Calculated properties

r²SCAN+rVV10 predicts that SiF4 adsorbed on fluorinated monoclinic HfO2(001), with 7.6 bridging F per nm² (coverage 0.95 per nm², reacted: split into SiF3 (on Hf and O) and F (on Hf), 1 Si-F bond opened) (remark: not checked against measurements; one of several forms of this termination; the surface is metastable, as it has a lower form; other products may be lower) has an energy of reactive adsorption from the gas phase, negative for exothermic adsorption of -1.59 eV.
ωB97M-V//r²SCAN+rVV10 gives amorphous SiO$_2$ bearing 4.1 OH per nm², with adsorbed SO$_2$ (coverage 0.69 per nm², reacted: 1 of its O on 1 Si, its S on 1 O, inserted into a surface bond, and in the surface 1 Si-O bond opened) (remark: the same calculation in r2SCAN+rVV10 missed its lab check; one small patch, and a learned potential made the glass; the surface is metastable, as it has a lower form; other products may be lower) an energy of reactive adsorption from the gas phase, negative for exothermic adsorption of -0.83 eV.
rev-vdW-DF2 gives HCOOH adsorbed on the clean Ru(0001) surface (coverage 0.99 per nm², reacted: split into CHO2 (on Ru) and H (on Ru), 1 C-H bond opened) (remark: the same calculation in r2SCAN+rVV10 missed its lab check; other products may be lower) an energy of reactive adsorption from the gas phase, negative for exothermic adsorption of -1.37 eV.
r²SCAN+rVV10 gives MoOCl$_4$ on a (2×1)-O overlayer at threefold hollows on W(110), θ_O = 1/2 ML (coverage 0.88 per nm², reacted: split into MoOCl3 (on O and W) and Cl (on W), 1 Mo-Cl bond opened) (remark: not checked against measurements; other products may be lower) an energy of reactive adsorption from the gas phase, negative for exothermic adsorption of -3.72 eV.